Computed values

compound	space group	case	method	remark	result
wurtzite ZnTe	P63mc	holes	HSE06 with spin–orbit coupling	-	Seebeck coefficient (1e+18 cm⁻³ doping, 300 K) 393 μV/K; Seebeck coefficient (1e+19 cm⁻³ doping, 300 K) 215 μV/K; Seebeck coefficient (1e+20 cm⁻³ doping, 300 K) 100 μV/K; Seebeck coefficient (1e+21 cm⁻³ doping, 300 K) 25 μV/K
AuSiP	R3m	electrons	HSE06 with spin–orbit coupling	-	Seebeck coefficient (1e+18 cm⁻³ doping, 300 K) -372 μV/K; Seebeck coefficient (1e+19 cm⁻³ doping, 300 K) -192 μV/K; Seebeck coefficient (1e+20 cm⁻³ doping, 300 K) -76 μV/K
L12 Pt3Zr	-	p-type transport	HSE06 with spin–orbit coupling	-	Seebeck coefficient (1e+18 cm⁻³ doping, 300 K) -7 μV/K; Seebeck coefficient (1e+19 cm⁻³ doping, 300 K) -6 μV/K; Seebeck coefficient (1e+20 cm⁻³ doping, 300 K) 5 μV/K; Seebeck coefficient (1e+21 cm⁻³ doping, 300 K) 3 μV/K
(UO2)2(C2O4)(OH)2·2H2O	P-1, No. 2	conduction-band electrons	HSE06 with spin–orbit coupling	The electrons are so heavy that they may hop rather than move in bands, which the calculation assumes	Seebeck coefficient (1e+18 cm⁻³ doping, 300 K) -822 μV/K; Seebeck coefficient (1e+19 cm⁻³ doping, 300 K) -624 μV/K; Seebeck coefficient (1e+20 cm⁻³ doping, 300 K) -425 μV/K; Seebeck coefficient (1e+21 cm⁻³ doping, 300 K) -223 μV/K